Q: What does DD-r2SCANH give for YSI in Pmmn, orthorhombic?
A: The calculated lowest direct bandgap is 4.512 eV.

Task: estimate the HSE result for InB3N4 in P-43m (-1% biaxial strain in the (111) plane).
Answer: calculated bandgap energy 4.58 eV

Task: estimate the MACE-MPA-0 (machine-learned potential) result for RbCs2P in Fm-3m, cubic (remark: without LO-TO splitting).
Answer: highest Γ-point phonon frequency 108 cm⁻¹

Q: What does GGA-PBEsol give for ZrNbWAl9 in Fmm2?
A: The calculated bandgap energy is 0.00 eV.